First-principles data

DD-PBE0 on HSE06 geometries predicts that Fe at an interstitial site in baddeleyite-type hafnium oxide (charge 0, spin 1, about C1 symmetry, nucleus: Hf with 7 O at 2.10 to 2.24 Å and 1 Fe at 2.73 Å, 2.73 Å from the atom with the most spin) has a ∫(ρ↑ − ρ↓) dV over the atom's Voronoi cell of -0.139 electrons.

PBEsol on HSE06 geometries predicts that Pt at an interstitial site in diamond cubic silicon (Fd-3m) (charge +1, spin 1/2, about C2h symmetry, nucleus: Si with 4 Si at 2.32 to 2.60 Å and 1 Pt at 2.41 Å, 2.6 Å from the atom with the most spin, mean of 4 alike) (remark: probably depends on the cell's size) has a ∫(ρ↑ − ρ↓) dV over the atom's Voronoi cell of 0.019 electrons.

HSE06 gives Cl on C's site next to interstitial H in 4H-SiC (P63mc) (4H polytype, charge +1, spin 1/2, on the quasi-cubic site of C, about C1 symmetry, nucleus: Si with 3 C at 1.83 Å, 1 Cl at 2.51 Å and 2 Si at 2.61 to 2.62 Å, with the most spin) a ∫(ρ↑ − ρ↓) dV over the atom's Voronoi cell of 0.347 electrons, a Ns↑ − Ns↓ in the atom's PAW sphere of 0.017 electrons, an integrated p spin density inside the atomic PAW sphere of 0.148 electrons and an integrated d spin density inside the atomic PAW sphere of 0.012 electrons.

r2SCAN on HSE06 geometries predicts that Ti incorporated on the Si sublattice paired with a N vacancy defect in β-silicon nitride (charge -3, spin 1, on the N site with 3 Si at a mean 1.74 Å, about Cs symmetry, nucleus: Si with 4 N at 1.67 to 1.74 Å, 4.96 Å from the atom with the most spin, mean of 2 alike) (remark: the ground state is unsure) has a ∫(ρ↑ − ρ↓) dV over the atom's Voronoi cell of 0.006 electrons.

DD-PBE0 on HSE06 geometries predicts that C incorporated on the O sublattice paired with Ga incorporated on the Si sublattice in α-quartz silica (charge 0, spin 1/2, about C1 symmetry, nucleus: Si with 4 O at 1.61 to 1.64 Å, 2.91 Å from the atom with the most spin) has a ∫(ρ↑ − ρ↓) dV over the atom's Voronoi cell of 0.009 electrons.